First-principles data

Calculations on the SnSeS (110) surface (space group #74) (8.0 Å thick film) with HSE06@PBE yield an ionization potential (IP) of 6.35 eV.
Calculations on the (100) surface of beta-Ga2O3 (space group C2/m) (11.9 Å film) with HSE06@PBE yield an ionization potential (IP) of 8.39 eV.
With optB88-vdW, we obtain for a sheet of HfS2 (hafnium(IV) sulfide) an ionization potential (IP) of 6.54 eV.
Calculations on the Al2NP (11-20) surface (space group #156) (8.7 Å thick film) with revPBE+D3(BJ) yield an ionization potential (IP) of 5.08 eV.
With rev-vdW-DF2, we obtain for a sheet of monoclinic indium(II) selenide (space group #12) (3-layer-thick film) an ionization potential (IP) of 5.64 eV.
Calculations on the SnSi5 (11-20) surface (space group #156) (7.9 Å thick hydrogen-passivated film) with PBEsol yield an ionization potential (IP) of 4.66 eV.
With HSE06@PBE, we obtain for the (11-20) face of LiAlS2 (lithium aluminum disulfide) (space group #160) (5.7 Å thick film) an ionization potential (IP) of 6.87 eV.
With PBEsol, we obtain for the (11-20) face of YAlO3 (yttrium monoaluminate) (space group #167) (10.5 Å thick film) an ionization potential (IP) of 6.59 eV.
Calculations on the Mg3ZnO4 (11-20) surface (space group #166) (7.6 Å thick film) with PBE yield an ionization potential (IP) of 4.67 eV.
Calculations on a sheet of SbScSeTe2 (space group R3m) (1 layer) with PBE+D3(BJ) (remark: doubtful) yield an ionization potential (IP) of 4.26 eV.
Calculations on the monoclinic zirconium(IV) oxide (001) surface (space group #14) (5.2 Å thick film) with HSE06@PBE yield an ionization potential (IP) of 8.30 eV.
Calculations on a (001) film of AgCl (silver monochloride) (thickness ≈ 11 Å) with r2SCAN+D4 yield an ionization potential (IP) of 5.67 eV.
With LDA, we obtain for the (11-20) surface of GaAlO3 (space group R-3) (4.9 Å film) an ionization potential (IP) of 7.13 eV.
With PBEsol, we obtain for the Cd3HgZnTe5 (010) surface (space group #8) (9.1 Å thick film) an ionization potential (IP) of 5.18 eV.
Calculations on the zinc-blende cadmium(II) selenide (110) surface (6.6 Å thick film) with WC yield an ionization potential (IP) of 5.69 eV. When CdSe (wurtzite, P63mc) is measured, the ionisation energy is 6.62 eV ((110) face, photothreshold).
With PBE+D3(BJ), we obtain for a sheet of Ga2TeSe (remark: doubtful) an ionization potential (IP) of 5.46 eV.
Calculations on the PVO4 (100) surface (space group #82) (10.5 Å thick film) with PBE yield an ionization potential (IP) of 6.61 eV.
With HSE06, we obtain for the PbHfS3 (010) surface (space group #62) (5.7 Å thick film) an ionization potential (IP) of 6.37 eV.
With HSE06@PBE, we obtain for the InAlPAs (010) surface (space group #9) (4.1 Å thick film) an ionization potential (IP) of 5.95 eV.
Calculations on the (001) face of karrooite (magnesium dititanate) (space group #63) (15.2 Å thick film) with vdW-DF2 yield an ionization potential (IP) of 6.22 eV.
With HSE06@PBE, we obtain for the InAl2PAs2 (100) surface (space group #44) (6.1 Å thick film) an ionization potential (IP) of 5.70 eV.
Calculations on a sheet of Mo4Se5STe2 with RPBE (remark: doubtful) yield an ionization potential (IP) of 5.03 eV.
With WC, we obtain for the InGaN2 (11-20) surface (space group #156) (8.4 Å thick film) an ionization potential (IP) of 5.34 eV.
With revPBE, we obtain for a sheet of TiSn3S7Se an ionization potential (IP) of 6.41 eV.
With LAK, we obtain for the (001) face of InNbO4 (indium orthoniobate) (space group #13) (10.3 Å thick film) an ionization potential (IP) of 7.08 eV.
With LDA, we obtain for the TiWO5 (100) surface (space group #31) (5.7 Å thick film) an ionization potential (IP) of 7.27 eV.
Calculations on the Cd2ZnS2Se (11-20) surface (space group #156) (6.2 Å thick film) with HSE06@PBE yield an ionization potential (IP) of 6.53 eV.
Calculations on a sheet of BAs (space group P63/mmc) (4 layers) with rev-vdW-DF2 yield an ionization potential (IP) of 5.15 eV.
With rSCAN, we obtain for the CdHgTe2 (11-20) surface (space group #156) (9.2 Å thick film) an ionization potential (IP) of 5.50 eV.
Calculations on a (010) film of HfZrO4 (hafnium zirconate) (approximately 10 Å thick, indexed in the ordered unit cell, with Se on the outermost O sites) with r²SCAN yield an ionization potential (IP) of 6.77 eV.
Calculations on the body-centered tetragonal zinc monoxide (100) surface (8.4 Å thick film) with PBE yield an ionization potential (IP) of 5.63 eV. When ZnO (P63mc) is measured, the ionisation energy is 7.82 eV (photoemission threshold).
Calculations on a sheet of 1T-SnSe2 (space group P-3m1) (1 layer) with HSE06@PBE yield an ionization potential (IP) of 6.41 eV.